DFT results

An In atom (bonded to 5 O; 2.17 Å from the defect) at an O vacancy (charge 0; the missing O was bonded to 3 In and 1 Ga; nearest metals In at 1.7 Å, In at 2.2 Å, Ga at 2.2 Å, In at 2.3 Å and Ga at 3.5 Å) in amorphous InGaZnO4 was studied in HSE06 on r2SCAN geometries (remark: such values missed their lab check, which had only other elements; a learned potential made the glass; it may ionize in a larger cell), where its C_Q (e²qQ/h) of ¹¹⁵In equals -152 MHz.

An In atom (bonded to 5 O at 2.08 to 2.35 Å) in amorphous InGaZnO_x (In/Ga/Zn molar ratio 1/1/2) (quenched sample no. 4, free of defects) was studied in LAK on r2SCAN geometries (remark: such values missed their lab check, which had only other elements; a learned potential made the glass), where its C_Q (e²qQ/h) of ¹¹⁵In equals -244 MHz.

Within r²SCAN, an In atom (bonded to 5 O at 2.07 to 2.37 Å) in amorphous In-Ga-Zn oxide (In:Ga:Zn = 4:1:1) (defect-free, quenched sample 2) (remark: such values missed their lab check, which had only other elements; a learned potential made the glass) is found to have a C_Q (e²qQ/h) of ¹¹⁵In of 236 MHz and an EFG asymmetry parameter η of 0.46.

Within r²SCAN, an In atom (with a share of the trapped electrons; neighbours O at 2.01, 2.15 and 2.17 Å; nearest metal In at 2.73 Å; 5.79 Å from the defect) at interstitial H (charge -1; as a hydroxyl; nearest metals In at 2.6 Å, In at 2.7 Å, In at 2.8 Å, In at 2.9 Å and In at 3.0 Å) in amorphous In2O3 (remark: such values missed their lab check, which had only other elements; a learned potential made the glass; metals trap two of the electrons, and in HSE06 such forms are almost never as stable as charge +1; includes a lasting rearrangement of the glass; the sign means little, as η is near 1) is found to have a C_Q (e²qQ/h) of ¹¹⁵In of 342 MHz and an EFG asymmetry parameter η of 0.98.